hybrid DFT (HSE06) predicts that SrHfIr2Al (I-4m2, No. 119) has a DOS near EF (about ±0.4 eV) of 0.417 states/eV per atom.
hybrid DFT (HSE06) predicts that a (100) thin film of YbAu2Si2 (about 11 Å thick, with Ag for the outermost Au) (remark: doubtful) has a DOS near EF (about ±0.2 eV) of 0.334 states/eV per atom.